Computed values

At the r²SCAN level, an O atom (bonded to 1 In, 1 Ga and 1 Zn; 2.93 Å from the defect) at an O vacancy (charge 0; the missing O was bonded to 3 In and 1 Zn; nearest metals In at 1.3 Å, In at 2.1 Å, Zn at 2.2 Å, In at 2.9 Å and Ga at 3.0 Å) in amorphous InGaZnO4 (remark: not checked against measurements; a learned potential made the glass; with the core hole its sign may differ) shows an initial-state O 1s binding-energy shift (relative to its element's mean in the defect-free film) of 0.29 eV and an initial-state O 1s binding-energy shift (relative to the same atom without the defect) of 0.27 eV.